Simulation summary

- orthorhombic ScRuGa (space group No. 74): r²SCAN+rVV10 density of states within about 0.4 eV of the Fermi energy 0.693 states/eV per atom
- tetragonal Ni₃Pt (space group No. 139): DFT-HSE06 density of states within about 0.4 eV of the Fermi energy 0.422 states/eV per atom, electron spin polarization in an energy window around EF -52.35 %, maximum local spin moment 1.081 Bohr magnetons
- hexagonal TiAu₂ (space group No. 191): DFT-r2SCAN density of states within about 0.4 eV of the Fermi energy 0.687 states/eV per atom
- rhombohedral Hf₃Nb₃Sn₂ (space group No. 148), superlattice with 2/2 periodicity: HSEsol density of states within about 0.4 eV of the Fermi energy 0.703 states/eV per atom
- orthorhombic ZrTiSi₄ (space group No. 38), superlattice with 1/1 periodicity: DFT-PBEsol density of states within about 0.4 eV of the Fermi energy 0.280 states/eV per atom
- Ta3Fe2 (space group I4/mmm): DFT-PBEsol density of states within about 0.4 eV of the Fermi energy 0.809 states/eV per atom, electron spin polarization in an energy window around EF -1.09 %, maximum local spin moment 1.869 Bohr magnetons
- tetragonal CePt₄ (space group No. 139): DFT-r2SCAN density of states within about 0.4 eV of the Fermi energy 1.527 states/eV per atom
- Ca2SnPbAsP (space group P4mm), 1 + 1 superlattice: DFT-PBEsol density of states within about 0.4 eV of the Fermi energy 0.235 states/eV per atom, shear modulus (VRH average) 25.20 GPa, modulus of elasticity (Hill average) 63.83 GPa, single-crystal elastic constant C11 79.60 GPa, single-crystal elastic constant C12 50.07 GPa, single-crystal elastic constant C13 17.17 GPa
- TaSeS (space group R3m), 4 + 4 superlattice: rev-vdW-DF2 density of states within about 0.4 eV of the Fermi energy 0.654 states/eV per atom
- tetragonal In₂AsP (space group No. 123), superlattice with 1/1 periodicity: rSCAN density of states within about 0.4 eV of the Fermi energy 0.486 states/eV per atom
- orthorhombic Mn₂FeNi (space group No. 65): DFT-PBEsol (remark: doubtful) density of states within about 0.4 eV of the Fermi energy 1.334 states/eV per atom, electron spin polarization in an energy window around EF 21.88 %, maximum local spin moment 1.148 Bohr magnetons
- CoIr2Si2 (space group P-3m1): DFT-HSE06 density of states within about 0.4 eV of the Fermi energy 0.191 states/eV per atom, shear modulus (VRH average) 120.8 GPa, modulus of elasticity (Hill average) 312.4 GPa, single-crystal elastic constant C11 391.2 GPa, single-crystal elastic constant C12 180.9 GPa, single-crystal elastic constant C13 161.7 GPa
- orthorhombic Ca₂Pd₂Ga (space group No. 43): DFT-PBEsol density of states within about 0.4 eV of the Fermi energy 0.455 states/eV per atom
- monoclinic TiHfCN (space group No. 12): DFT-PBEsol density of states within about 0.4 eV of the Fermi energy 0.296 states/eV per atom
- monoclinic VPdIr₄ (space group No. 12): r²SCAN+SOC density of states within about 0.4 eV of the Fermi energy 0.983 states/eV per atom
- tetragonal SrCuGaN (space group No. 129): mBEEF density of states within about 0.4 eV of the Fermi energy 0.308 states/eV per atom